Simulation summary

Task: estimate the GW (G0W0@HSE06) result for TiGeO4 in C2/m, monoclinic.
Answer: energy at which optical absorption first reaches 10 per micrometre 5.589 eV, spectral reflectance at 589 nm 11.85 %, refractive index n (λ = 589 nm) 2.050, imaginary refractive index (589 nm) 0.000, refractive index n (λ = 193 nm) 2.549 and imaginary refractive index (193 nm) 0.974

Q: What does SevenNet-l3i5 (machine-learned potential) give for Li5AgS4 in C2/m?
A: The ΔEf is -0.87 eV per atom.

Task: estimate the r2SCAN meta-GGA result for Pd3Zn2In in P4/mmm, tetragonal.
Answer: unit-cell parameter a 3.035 Å, unit-cell parameter c 9.880 Å, volumetric mass density 10.31 g/cm3, mean nearest-neighbor separation 2.673 Å, smallest first-neighbour distance of palladium 2.638 Å and longest Pd bond length in the first coordination shell 3.068 Å

Task: estimate the rVV10 result for Bi2SbGaTe6 in R3m, rhombohedral.
Answer: ΔEf -0.16 eV per atom

Q: What does r2SCAN meta-GGA give for Au2SnS2Se in Cmc2_1, orthorhombic (remark: without LO-TO splitting)?
A: The highest-frequency Γ mode without LO–TO splitting is 374 cm⁻¹.

Q: What does PET-MAD-S 1.6 (machine-learned potential) give for BeAg2SnSe4 in I-42m, tetragonal?
A: The G_Hill is 19.33 GPa, the VRH-averaged elastic modulus E is 51.66 GPa, the elastic constant C11 is 63.76 GPa, the elastic constant C12 is 46.15 GPa, the elastic constant C13 is 42.72 GPa and the elastic constant C33 is 85.24 GPa.

Q: What does MACE-MPA-0 (machine-learned potential) give for Co2NiAl5 in R-3m, rhombohedral?
A: The mean atomic volume is 13.9 Å³/atom.

Q: What does HSE06 hybrid DFT give for CuPbSiP3 in Cm, monoclinic (remark: doubtful: it includes the strain energy of another functional's geometry)?
A: The ΔEf is 0.01 eV per atom.